Relaxed structures from a DFT study of Sr on Hf's site next to Y on Hf's site in HfO2 (Pca21)

They can include metastable forms and reference structures, such as a clean host or a free molecule. Learned potentials proposed many of the starting structures, and made any amorphous part.

A periodic cell (Hf46O96SrY, charge -1), relaxed in HSE06:
144
Lattice="-5.245 -10.0681 5.0615 -5.245 5.0341 -10.1229 5.245 -5.0341 -10.1229" pbc="T T T"
Hf -0.178 -1.152 -17.731
O -1.381 -4.828 -16.468
O -1.396 0.207 -16.411
O -0.706 -2.161 -15.896
Hf -2.423 -6.195 -15.205
Hf 0.172 -3.856 -15.208
Hf -2.438 -1.174 -15.162
O -3.833 -5.231 -13.921
O -1.214 -4.811 -13.919
O -3.83 -0.186 -13.91
O -1.212 0.205 -13.898
O -1.906 -7.216 -13.408
O -4.521 -2.857 -13.362
O 0.697 -2.856 -13.405
O -1.928 -2.159 -13.351
O -4.466 -7.826 -13.055
Hf -0.192 -6.223 -12.686
Hf 2.43 -3.897 -12.72
Hf -2.816 -8.893 -12.623
Hf -5.444 -6.177 -12.578
Hf -2.783 -3.864 -12.643
Hf -0.179 -1.171 -12.648
Hf -2.799 1.187 -12.623
O 3.725 -4.97 -11.498
O -4.034 -10.276 -11.351
O -1.406 -9.876 -11.362
O 1.163 -5.308 -11.414
O -4.017 -5.211 -11.363
O -1.417 -4.85 -11.39
O -4.036 -0.19 -11.383
O -1.439 0.181 -11.377
O -0.725 -7.201 -10.852
O 1.929 -3.048 -10.929
O -5.932 -2.176 -10.861
O -3.322 -2.868 -10.833
O -0.679 -2.171 -10.839
O -3.311 2.141 -10.784
O -3.277 -7.952 -10.694
O -5.923 -7.145 -10.712
Hf 0.169 -8.866 -10.163
Hf 0.165 -3.918 -10.168
Hf -2.464 -11.247 -10.112
Hf -5.082 -8.89 -10.13
Hf -2.465 -6.212 -10.104
Hf 2.77 -6.211 -10.126
Hf -5.079 -3.86 -10.098
Hf -2.46 -1.178 -10.121
Hf -5.077 1.184 -10.111
O 1.321 -5.243 -8.863
O -3.857 -0.214 -8.863
O -6.466 0.178 -8.87
O -1.28 0.204 -8.863
O -3.852 -10.269 -8.837
O -1.235 -9.823 -8.834
O -3.852 -5.233 -8.844
O 3.866 -4.944 -8.779
O -6.467 -4.84 -8.834
O -1.229 -4.84 -8.847
O 0.827 -2.737 -8.457
O -7.13 -2.181 -8.363
O -1.877 -12.248 -8.316
O -4.552 -7.905 -8.267
O 0.699 -7.909 -8.332
O 3.335 -7.256 -8.318
O -7.182 -7.188 -8.266
O -1.944 -7.188 -8.276
O -4.523 -2.875 -8.301
O -1.9 -2.187 -8.314
O -4.557 2.153 -8.287
Hf -0.07 -11.193 -7.793
Hf -2.902 -8.857 -7.602
Hf 2.462 -8.89 -7.593
Hf -5.441 -6.18 -7.577
Hf -0.188 -6.239 -7.587
Hf -8.034 -3.868 -7.575
Hf -2.785 -3.878 -7.581
Hf 2.439 -3.926 -7.577
Hf -5.408 -1.177 -7.601
Hf -0.204 -1.15 -7.589
Hf -2.81 1.182 -7.606
O 1.236 -10.202 -6.389
O -9.159 -5.317 -6.392
O -4.12 -10.176 -6.333
O -4.015 -5.242 -6.324
O 1.203 -5.243 -6.318
O -1.399 -4.886 -6.316
O -6.607 -4.794 -6.312
O -4.009 -0.188 -6.346
O -1.397 0.195 -6.345
O -1.269 -10.167 -6.225
O -8.487 -2.726 -5.926
O -0.819 -11.503 -5.844
O -3.308 -7.933 -5.765
O 1.927 -7.888 -5.758
O -0.739 -7.32 -5.812
O -5.967 -7.165 -5.779
O -3.308 -2.883 -5.785
O 1.918 -2.881 -5.762
O -0.701 -2.196 -5.819
O -5.883 -2.127 -5.762
O -3.312 2.16 -5.768
Sr 0.012 -13.721 -5.053
Hf -7.746 -6.156 -5.051
Hf -5.069 -3.855 -5.057
Hf -2.443 -1.188 -5.073
Hf 0.212 -8.918 -4.994
Hf -5.139 -8.839 -5.035
Hf -2.457 -6.219 -5.047
Hf 0.178 -3.854 -5.037
Y -2.799 -11.365 -4.822
O -3.822 -5.193 -3.816
O -1.2 -4.861 -3.807
O -6.463 -4.836 -3.795
O -3.858 -0.219 -3.834
O -1.211 0.17 -3.84
O -4.014 -10.099 -3.672
O -1.259 -9.815 -3.721
O -9.074 -5.254 -3.722
O -4.522 -7.792 -3.271
O -1.902 -2.2 -3.299
O -7.158 -7.208 -3.226
O -1.914 -7.169 -3.229
O -4.537 -2.873 -3.236
O 0.7 -2.868 -3.233
O -1.809 -12.344 -3.117
Hf -2.793 -8.85 -2.504
Hf -5.433 -6.178 -2.523
Hf -0.153 -6.193 -2.53
Hf -2.782 -3.855 -2.541
Hf -0.158 -1.15 -2.499
O -4.023 -5.22 -1.29
O -1.39 -4.842 -1.281
O -4.025 -10.277 -1.242
O -1.426 -9.857 -1.209
O -3.332 -7.888 -0.708
O -5.934 -7.178 -0.681
O -3.325 -2.888 -0.724
O -0.705 -2.179 -0.709
Hf -2.472 -11.246 0.027
Hf -5.077 -8.913 -0.011
Hf -2.413 -6.212 -0.026
O -3.853 -10.24 1.245
O -3.823 -5.217 1.204
O -4.551 -7.919 1.81

A periodic cell (Hf46O96SrY, charge -3), relaxed in HSE06:
144
Lattice="-5.245 -10.0681 5.0615 -5.245 5.0341 -10.1229 5.245 -5.0341 -10.1229" pbc="T T T"
Hf -0.173 -1.184 -17.701
O -1.4 -4.846 -16.457
O -1.4 0.216 -16.394
O -0.724 -2.172 -15.895
Hf -2.44 -6.201 -15.185
Hf 0.182 -3.864 -15.179
Hf -2.45 -1.168 -15.169
O -3.86 -5.239 -13.919
O -1.239 -4.805 -13.907
O -3.84 -0.191 -13.911
O -1.221 0.201 -13.898
O -1.903 -7.21 -13.385
O -4.554 -2.882 -13.355
O 0.635 -2.812 -13.437
O -1.964 -2.144 -13.342
O -4.482 -7.86 -13.039
Hf -0.165 -6.192 -12.657
Hf -2.8 -3.866 -12.652
Hf -0.176 -1.169 -12.659
Hf -2.798 -8.899 -12.624
Hf -5.431 -6.197 -12.607
Y 2.494 -3.817 -12.613
Hf -2.795 1.181 -12.631
O -4.047 -10.254 -11.354
O -1.381 -9.88 -11.408
O -4.028 -5.222 -11.368
O 3.777 -5.077 -11.412
O -1.433 -4.85 -11.387
O -4.023 -0.214 -11.391
O -1.4 0.197 -11.38
O 1.137 -5.253 -11.328
O -5.936 -2.183 -10.854
O -0.723 -2.173 -10.852
O -5.94 -7.158 -10.766
O -0.712 -7.206 -10.826
O -3.328 -2.874 -10.824
O -3.292 2.108 -10.783
O -3.263 -7.95 -10.692
O 1.852 -2.836 -10.669
Hf -2.454 -11.224 -10.156
Hf -5.075 -8.882 -10.114
Hf 0.18 -8.889 -10.147
Hf -2.448 -6.208 -10.101
Hf 2.772 -6.236 -10.092
Hf -5.076 -3.859 -10.106
Hf 0.161 -3.862 -10.1
Hf -2.444 -1.178 -10.129
Hf -5.067 1.148 -10.103
O -3.851 -10.243 -8.854
O -1.236 -9.783 -8.893
O -6.451 -4.853 -8.854
O -3.829 -0.223 -8.855
O -6.45 0.154 -8.86
O -1.217 0.18 -8.868
O -3.843 -5.223 -8.848
O 1.35 -5.247 -8.832
O -1.238 -4.837 -8.844
O 3.877 -4.975 -8.728
O -1.87 -12.14 -8.467
O -7.116 -2.197 -8.355
O -4.568 -7.892 -8.271
O 0.698 -7.893 -8.309
O 3.346 -7.301 -8.31
O -7.179 -7.191 -8.275
O -4.53 -2.875 -8.298
O -1.917 -2.175 -8.318
O -4.549 2.134 -8.291
O -1.93 -7.15 -8.248
O 0.683 -2.891 -8.233
Hf -0.213 -11.198 -7.649
Hf -2.804 -8.869 -7.616
Hf 2.443 -8.916 -7.583
Hf -5.417 -6.192 -7.575
Hf -0.164 -6.2 -7.579
Hf -8.04 -3.861 -7.58
Hf -2.784 -3.862 -7.583
Hf 2.454 -3.881 -7.595
Hf -5.4 -1.18 -7.583
Hf -0.173 -1.176 -7.586
Hf -2.791 1.172 -7.601
O -9.118 -5.373 -6.411
O -4.023 -10.249 -6.332
O 1.198 -10.235 -6.332
O -1.403 -9.722 -6.347
O -4.004 -5.224 -6.325
O 1.233 -5.221 -6.311
O -6.589 -4.8 -6.323
O -1.39 -4.827 -6.321
O -4.01 -0.18 -6.346
O -1.408 0.188 -6.341
O -0.905 -12.085 -6.006
O -8.436 -2.766 -5.901
O -3.333 -7.885 -5.766
O 1.916 -7.893 -5.768
O -5.945 -7.19 -5.774
O -3.305 -2.869 -5.775
O -0.695 -2.172 -5.785
O -3.333 2.178 -5.803
O -0.672 -7.155 -5.733
O 1.936 -2.862 -5.75
O -5.874 -2.124 -5.748
Hf -2.454 -11.199 -5.078
Hf -5.08 -8.884 -5.062
Hf 0.16 -8.894 -5.071
Hf -7.711 -6.186 -5.065
Hf -2.44 -6.205 -5.063
Hf -5.065 -3.848 -5.053
Hf 0.18 -3.846 -5.051
Sr 0.094 -13.861 -5.024
Hf -2.446 -1.167 -5.04
O -3.867 -10.252 -3.785
O -1.239 -9.869 -3.803
O -3.822 -5.222 -3.806
O -6.448 -4.852 -3.812
O -1.204 -4.854 -3.798
O -3.908 -0.261 -3.833
O -1.15 0.12 -3.843
O -9.017 -5.314 -3.69
O -1.878 -12.261 -3.273
O -4.528 -7.894 -3.265
O -7.133 -7.235 -3.253
O -1.91 -2.218 -3.281
O -1.922 -7.203 -3.245
O -4.55 -2.892 -3.208
O 0.71 -2.88 -3.235
Hf -2.802 -8.895 -2.534
Hf -5.416 -6.211 -2.549
Hf -0.167 -6.215 -2.537
Hf -2.784 -3.869 -2.529
Hf -0.163 -1.177 -2.486
O -4.031 -10.257 -1.275
O -1.419 -9.866 -1.256
O -4.025 -5.245 -1.278
O -1.406 -4.878 -1.272
O -5.942 -7.208 -0.768
O -3.318 -7.901 -0.736
O -3.322 -2.894 -0.726
O -0.695 -2.256 -0.707
Hf -2.462 -11.234 0.026
Hf -5.078 -8.891 0.002
Hf -2.443 -6.224 0.001
O -3.829 -10.228 1.231
O -3.825 -5.208 1.239
O -4.533 -7.874 1.786

A periodic cell (Hf46O96SrY, charge -1), relaxed in DD-r2SCAN (21.2% exact exchange):
144
Lattice="-5.2256 -10.0338 5.043 -5.2256 5.0169 -10.086 5.2256 -5.0169 -10.086" pbc="T T T"
Hf -0.178 -1.143 -17.667
O -1.37 -4.806 -16.408
O -1.385 0.212 -16.353
O -3.302 -2.853 -15.809
O -0.698 -2.146 -15.824
Hf 0.169 -3.844 -15.151
Hf -2.417 -6.17 -15.148
Hf -2.431 -1.168 -15.107
O -3.83 -5.223 -13.869
O -1.219 -4.788 -13.868
O -3.825 -0.192 -13.86
O -1.217 0.211 -13.849
O -1.91 -7.183 -13.345
O -4.514 -2.857 -13.301
O 0.685 -2.854 -13.341
O -1.931 -2.143 -13.289
O -4.465 -7.813 -12.988
Hf 2.42 -3.886 -12.672
Hf -2.806 -8.866 -12.578
Hf -0.193 -6.199 -12.639
Hf -2.774 -3.852 -12.596
Hf -0.181 -1.164 -12.603
Hf -2.789 1.181 -12.578
Hf -5.423 -6.152 -12.531
O 3.713 -4.955 -11.458
O 1.162 -5.295 -11.373
O -4.012 -10.247 -11.311
O -1.395 -9.835 -11.322
O -3.996 -5.198 -11.321
O -1.407 -4.828 -11.349
O -4.014 -0.195 -11.342
O -1.428 0.186 -11.336
O 1.935 -3.052 -10.874
O -0.717 -7.168 -10.798
O -3.305 -2.865 -10.781
O -5.905 -2.161 -10.808
O -0.669 -2.156 -10.786
O -5.896 -7.111 -10.657
O -3.293 2.128 -10.732
O -3.258 -7.932 -10.643
Hf -2.457 -11.205 -10.074
Hf -5.063 -8.859 -10.094
Hf 0.167 -8.837 -10.125
Hf -2.457 -6.19 -10.066
Hf 2.757 -6.188 -10.088
Hf 0.162 -3.907 -10.13
Hf -5.062 -3.848 -10.06
Hf -2.452 -1.171 -10.084
Hf -5.059 1.178 -10.074
O -3.846 -10.238 -8.806
O -1.239 -9.783 -8.801
O -3.845 -5.219 -8.812
O 1.308 -5.23 -8.83
O -6.451 -4.818 -8.803
O -1.232 -4.818 -8.815
O -3.851 -0.218 -8.83
O -6.45 0.185 -8.837
O -1.284 0.21 -8.831
O 3.845 -4.92 -8.749
O 0.817 -2.734 -8.414
O -1.88 -12.198 -8.27
O 0.69 -7.889 -8.289
O 3.314 -7.221 -8.272
O -4.515 -2.871 -8.256
O -7.113 -2.165 -8.32
O -1.902 -2.172 -8.271
O -4.541 -7.885 -8.225
O -7.163 -7.157 -8.224
O -1.945 -7.156 -8.232
O -4.548 2.14 -8.244
Hf -0.073 -11.156 -7.764
Hf 2.453 -8.862 -7.566
Hf -2.887 -8.832 -7.57
Hf -0.188 -6.216 -7.559
Hf -2.776 -3.866 -7.552
Hf -5.389 -1.17 -7.572
Hf -0.205 -1.145 -7.559
Hf -2.801 1.178 -7.577
Hf -5.421 -6.158 -7.55
Hf -8.006 -3.856 -7.546
Hf 2.428 -3.913 -7.549
O 1.238 -10.173 -6.366
O -9.123 -5.302 -6.368
O -4.103 -10.145 -6.312
O -3.994 -5.23 -6.301
O 1.204 -5.231 -6.294
O -1.387 -4.863 -6.292
O -6.578 -4.772 -6.29
O -3.989 -0.192 -6.323
O -1.386 0.202 -6.321
O -1.265 -10.124 -6.208
O -8.447 -2.727 -5.888
O -0.805 -11.453 -5.809
O -0.732 -7.288 -5.779
O -3.292 -2.88 -5.751
O -0.694 -2.181 -5.786
O -3.29 -7.914 -5.73
O -5.939 -7.132 -5.745
O 1.915 -2.878 -5.727
O -5.856 -2.11 -5.726
O -3.294 2.146 -5.732
Hf -2.437 -1.181 -5.054
Sr 0.002 -13.665 -5.04
Hf 0.208 -8.891 -4.975
Hf -5.123 -8.81 -5.017
Hf -2.45 -6.196 -5.028
Hf -7.719 -6.132 -5.032
Hf -5.053 -3.843 -5.038
Hf 0.174 -3.843 -5.017
Y -2.791 -11.322 -4.808
O -3.817 -5.181 -3.801
O -6.448 -4.813 -3.782
O -1.205 -4.84 -3.793
O -3.853 -0.224 -3.82
O -1.216 0.176 -3.827
O -4.008 -10.067 -3.658
O -1.264 -9.776 -3.711
O -9.049 -5.238 -3.712
O -1.902 -2.186 -3.277
O -4.514 -7.772 -3.244
O -7.14 -7.174 -3.199
O -1.915 -7.136 -3.203
O -4.529 -2.871 -3.21
O 0.689 -2.867 -3.208
O -1.81 -12.292 -3.091
Hf -2.786 -8.82 -2.493
Hf -5.413 -6.152 -2.513
Hf -0.153 -6.171 -2.519
Hf -2.772 -3.844 -2.531
Hf -0.159 -1.146 -2.489
O -4 -5.208 -1.285
O -1.378 -4.82 -1.277
O -4.005 -10.246 -1.238
O -1.414 -9.817 -1.207
O -3.315 -7.868 -0.69
O -5.905 -7.142 -0.66
O -3.308 -2.886 -0.709
O -0.698 -2.166 -0.693
Hf -2.464 -11.205 0.028
Hf -5.06 -8.883 -0.01
Hf -2.406 -6.187 -0.027
O -3.848 -10.211 1.241
O -3.816 -5.203 1.198
O -4.544 -7.9 1.822

A periodic cell (Hf46O96SrY, charge -3), relaxed in DD-r2SCAN (21.2% exact exchange):
144
Lattice="-5.2256 -10.0338 5.043 -5.2256 5.0169 -10.086 5.2256 -5.0169 -10.086" pbc="T T T"
Hf -0.175 -1.177 -17.641
O -1.39 -4.824 -16.4
O -1.391 0.221 -16.341
O -0.718 -2.157 -15.828
Hf -2.435 -6.176 -15.132
Hf 0.177 -3.852 -15.127
Hf -2.445 -1.162 -15.118
O -3.859 -5.229 -13.871
O -1.246 -4.784 -13.861
O -3.838 -0.196 -13.865
O -1.229 0.207 -13.853
O 0.619 -2.81 -13.379
O -1.909 -7.178 -13.326
O -4.547 -2.881 -13.297
O -1.968 -2.128 -13.284
O -4.481 -7.847 -12.972
Hf -2.789 -8.872 -12.581
Hf -5.413 -6.173 -12.563
Hf -0.168 -6.169 -12.613
Hf -2.792 -3.854 -12.608
Y 2.482 -3.802 -12.571
Hf -0.178 -1.161 -12.618
Hf -2.788 1.175 -12.589
O -1.371 -9.84 -11.372
O 3.764 -5.057 -11.374
O -4.004 -0.219 -11.354
O -4.028 -10.224 -11.317
O -4.009 -5.21 -11.33
O 1.135 -5.24 -11.29
O -1.424 -4.828 -11.348
O -1.39 0.202 -11.344
O -0.707 -7.173 -10.777
O -3.313 -2.871 -10.775
O -5.911 -2.167 -10.805
O -0.716 -2.157 -10.803
O -5.916 -7.123 -10.714
O -3.277 2.095 -10.735
O -3.247 -7.931 -10.642
O 1.851 -2.835 -10.616
Hf -2.449 -11.182 -10.123
Hf -5.06 -8.852 -10.083
Hf 0.176 -8.859 -10.114
Hf -2.443 -6.185 -10.067
Hf 2.758 -6.212 -10.059
Hf 0.155 -3.852 -10.066
Hf -5.062 -3.848 -10.073
Hf -2.439 -1.171 -10.096
Hf -5.052 1.143 -10.07
O -1.243 -9.742 -8.867
O -3.85 -10.213 -8.827
O -3.84 -5.21 -8.819
O 1.335 -5.234 -8.803
O -6.44 -4.829 -8.826
O -1.244 -4.815 -8.816
O -3.826 -0.228 -8.827
O -6.438 0.16 -8.831
O -1.224 0.186 -8.84
O 3.853 -4.954 -8.702
O -1.875 -12.084 -8.427
O 0.686 -7.873 -8.269
O 3.323 -7.268 -8.269
O -4.524 -2.872 -8.258
O -7.1 -2.181 -8.316
O -1.92 -2.16 -8.279
O -4.542 2.12 -8.252
O -4.562 -7.872 -8.232
O -7.162 -7.158 -8.235
O -1.934 -7.117 -8.206
O 0.669 -2.888 -8.194
Hf -0.214 -11.154 -7.625
Hf 2.432 -8.888 -7.559
Hf -2.797 -8.84 -7.593
Hf -5.401 -6.168 -7.552
Hf -0.166 -6.178 -7.553
Hf -2.777 -3.85 -7.558
Hf 2.441 -3.868 -7.571
Hf -8.015 -3.849 -7.555
Hf -5.384 -1.174 -7.558
Hf -0.176 -1.169 -7.562
Hf -2.784 1.167 -7.577
O -9.083 -5.358 -6.39
O -4.004 -10.22 -6.313
O 1.2 -10.206 -6.311
O -1.393 -9.681 -6.331
O -3.986 -5.212 -6.305
O 1.232 -5.208 -6.292
O -6.562 -4.779 -6.305
O -1.382 -4.806 -6.301
O -3.99 -0.186 -6.326
O -1.397 0.194 -6.323
O -0.898 -12.033 -5.978
O -8.399 -2.766 -5.868
O -0.691 -2.157 -5.757
O -3.317 2.163 -5.772
O -3.318 -7.867 -5.736
O 1.912 -7.874 -5.737
O -5.92 -7.158 -5.744
O -0.666 -7.123 -5.701
O -3.291 -2.866 -5.745
O 1.931 -2.859 -5.72
O -5.85 -2.108 -5.717
Hf -2.45 -11.158 -5.062
Hf 0.156 -8.865 -5.055
Sr 0.09 -13.811 -5.008
Hf -5.066 -8.855 -5.048
Hf -7.686 -6.164 -5.049
Hf -2.436 -6.183 -5.048
Hf -5.051 -3.836 -5.038
Hf 0.174 -3.835 -5.037
Hf -2.441 -1.16 -5.026
O -3.864 -10.223 -3.775
O -1.246 -9.829 -3.794
O -3.819 -5.209 -3.796
O -6.435 -4.83 -3.802
O -1.211 -4.832 -3.788
O -3.904 -0.266 -3.823
O -1.156 0.125 -3.834
O -8.994 -5.301 -3.681
O -1.879 -12.211 -3.253
O -1.912 -2.203 -3.263
O -4.521 -7.874 -3.244
O -7.115 -7.203 -3.23
O -1.925 -7.171 -3.223
O -4.544 -2.889 -3.187
O 0.697 -2.878 -3.215
Hf -2.795 -8.866 -2.528
Hf -5.397 -6.187 -2.543
Hf -0.169 -6.191 -2.531
Hf -2.776 -3.857 -2.523
Hf -0.166 -1.171 -2.481
O -4.012 -10.228 -1.274
O -1.409 -9.826 -1.256
O -4.004 -5.233 -1.278
O -1.396 -4.855 -1.271
O -5.916 -7.174 -0.755
O -3.302 -7.882 -0.724
O -3.306 -2.891 -0.715
O -0.69 -2.241 -0.694
Hf -2.458 -11.192 0.023
Hf -5.063 -8.861 -0.002
Hf -2.438 -6.2 -0.003
O -3.827 -10.2 1.225
O -3.822 -5.194 1.23
O -4.527 -7.852 1.789

A periodic cell (Hf46O96SrY, charge -1), relaxed in r2SCAN:
144
Lattice="-5.2462 -10.0603 5.0588 -5.2462 5.0301 -10.1176 5.2462 -5.0301 -10.1176" pbc="T T T"
Hf -0.181 -1.148 -17.724
O -1.378 -4.816 -16.458
O -1.394 0.214 -16.402
O -3.312 -2.861 -15.858
O -0.698 -2.152 -15.872
Hf -2.425 -6.186 -15.198
Hf 0.171 -3.854 -15.201
Hf -2.44 -1.172 -15.157
O -3.841 -5.239 -13.91
O -1.22 -4.798 -13.91
O -3.835 -0.194 -13.901
O -1.217 0.214 -13.889
O -1.919 -7.203 -13.385
O 0.686 -2.862 -13.381
O -4.533 -2.864 -13.341
O -1.94 -2.15 -13.33
O -4.483 -7.831 -13.029
Hf -0.194 -6.215 -12.682
Hf 2.43 -3.894 -12.715
Hf -2.819 -8.888 -12.62
Hf -5.447 -6.167 -12.571
Hf -2.786 -3.863 -12.638
Hf -0.182 -1.168 -12.645
Hf -2.801 1.184 -12.62
O 3.724 -4.968 -11.493
O -1.405 -9.859 -11.356
O 1.163 -5.314 -11.406
O -4.016 -5.213 -11.354
O -1.417 -4.839 -11.383
O -4.034 -0.197 -11.376
O -1.438 0.188 -11.369
O -4.032 -10.275 -11.346
O 1.943 -3.061 -10.909
O -0.719 -7.188 -10.831
O -3.316 -2.872 -10.814
O -5.926 -2.167 -10.842
O -0.67 -2.162 -10.819
O -3.304 2.134 -10.764
O -3.272 -7.951 -10.677
O -5.919 -7.131 -10.69
Hf 0.168 -8.861 -10.159
Hf 0.163 -3.918 -10.165
Hf -2.466 -11.234 -10.109
Hf -5.084 -8.884 -10.128
Hf -2.466 -6.206 -10.1
Hf 2.767 -6.204 -10.122
Hf -5.081 -3.858 -10.094
Hf -2.461 -1.174 -10.118
Hf -5.078 1.181 -10.108
O 1.316 -5.247 -8.857
O -3.862 -0.22 -8.856
O -6.471 0.187 -8.864
O -1.285 0.212 -8.857
O -3.859 -10.268 -8.833
O -1.243 -9.804 -8.829
O -3.856 -5.235 -8.837
O 3.863 -4.932 -8.775
O -6.473 -4.828 -8.829
O -1.233 -4.827 -8.84
O 0.817 -2.742 -8.44
O -1.89 -12.23 -8.298
O -4.561 -7.904 -8.252
O 0.691 -7.91 -8.315
O -1.954 -7.174 -8.257
O 3.325 -7.241 -8.295
O -4.534 -2.879 -8.282
O -7.143 -2.171 -8.345
O -1.911 -2.178 -8.296
O -4.568 2.147 -8.269
O -7.193 -7.176 -8.248
Hf -0.077 -11.182 -7.79
Hf -2.903 -8.852 -7.598
Hf 2.462 -8.887 -7.592
Hf -5.443 -6.172 -7.576
Hf -0.19 -6.233 -7.586
Hf -8.037 -3.865 -7.573
Hf -2.787 -3.876 -7.578
Hf 2.435 -3.925 -7.574
Hf -5.41 -1.173 -7.598
Hf -0.207 -1.148 -7.585
Hf -2.813 1.181 -7.603
O 1.242 -10.203 -6.384
O -9.162 -5.32 -6.387
O -4.124 -10.172 -6.331
O -4.014 -5.246 -6.318
O 1.205 -5.247 -6.312
O -1.397 -4.874 -6.31
O -6.607 -4.783 -6.309
O -4.007 -0.194 -6.341
O -1.395 0.205 -6.339
O -1.273 -10.139 -6.227
O -8.474 -2.737 -5.904
O -0.807 -11.498 -5.827
O -0.732 -7.308 -5.796
O -5.96 -7.151 -5.763
O -3.302 -2.886 -5.77
O -0.695 -2.188 -5.804
O -3.3 -7.936 -5.748
O 1.924 -2.886 -5.744
O -5.876 -2.116 -5.744
O -3.306 2.153 -5.75
Sr 0.006 -13.703 -5.059
Hf -7.749 -6.148 -5.051
Hf -5.072 -3.853 -5.057
Hf -2.445 -1.184 -5.072
Hf 0.211 -8.915 -4.993
Hf -5.144 -8.833 -5.035
Hf -2.459 -6.211 -5.046
Hf 0.176 -3.853 -5.036
Y -2.802 -11.352 -4.824
O -3.828 -5.195 -3.812
O -1.205 -4.852 -3.804
O -6.471 -4.823 -3.794
O -3.864 -0.227 -3.83
O -1.215 0.177 -3.836
O -4.021 -10.092 -3.666
O -1.266 -9.799 -3.72
O -9.083 -5.252 -3.724
O -4.534 -7.79 -3.254
O -1.911 -2.193 -3.287
O -7.171 -7.192 -3.207
O -1.925 -7.155 -3.212
O -4.549 -2.878 -3.22
O 0.69 -2.874 -3.217
O -1.82 -12.326 -3.097
Hf -2.797 -8.842 -2.502
Hf -5.436 -6.167 -2.524
Hf -0.154 -6.187 -2.53
Hf -2.783 -3.854 -2.541
Hf -0.159 -1.148 -2.499
O -4.021 -5.224 -1.287
O -1.387 -4.83 -1.279
O -4.024 -10.277 -1.238
O -1.424 -9.841 -1.208
O -3.326 -7.889 -0.69
O -5.927 -7.162 -0.663
O -3.318 -2.894 -0.71
O -0.698 -2.171 -0.692
Hf -2.474 -11.235 0.026
Hf -5.079 -8.906 -0.012
Hf -2.414 -6.203 -0.029
O -3.858 -10.238 1.247
O -3.828 -5.219 1.204
O -4.565 -7.921 1.832
